First-principles data

r2SCAN run on cesium gallium hydride (CsGaH2) (Cmcm) finished: m_e* = 0.15 mₑ